{"compound": "Hg(IO3)2", "space_group": "P21", "method": "DFT (r2SCAN)", "static dielectric constant": 10}
{"compound": "CsCl-type thallium chloride", "method": "DFT (r2SCAN)", "static dielectric constant": 61, "lab value": "static permittivity = 32.2 (293 K, at 1 to 100 kHz)"}
{"compound": "Si(CN2)2 (silicon dicarbodiimide)", "space_group": "P-4, #81", "method": "r2SCAN+rVV10", "static dielectric constant": 4}
{"compound": "Ba2IrTaO6", "space_group": "Fm-3m, #225", "method": "r2SCAN+rVV10", "static dielectric constant": 18}